DFT results

Compound & Space group & System & Method & Volume per atom [Å³/atom] \\
\hline
Cd$_3$HgPd$_3$Sn & No. 6 & biaxial ε$_∥$ = +1%, (100) plane & SevenNet-l3i5 (machine-learned potential) & 19.3 \\
InGa7Se4S4 & Cm & +2% uniaxial strain along [010] & PBE+D3(BJ) & 23.9 \\